Calculated properties

Crystal	Symmetry	Case	Method	Result
FeNi3	P63/mmc, #194	(10-10) surface, terminated by 2 Ni, with FeNi beneath	r²SCAN	moment within spheres of topmost atoms (Ni) 0.86 μB; moment within spheres of topmost atoms (Fe) 3.17 μB
Bi3AsSe3	P21/m, #11	(001) surface, BiSe-terminated, with Se beneath	r²SCAN+rVV10	surface energy 0.25 J/m²
Sr6Ga5N	R-3c, #167	(10-14) surface, Sr-terminated, with Sr and 2 Ga beneath	r²SCAN	tensile surface stress averaged over directions 0.7 N/m
HoPdBi	F-43m	C on Bi's site, in the growth that favours it most	r²SCAN with HSE06 band edges	formation energy with Fermi level in mid gap 4.36 eV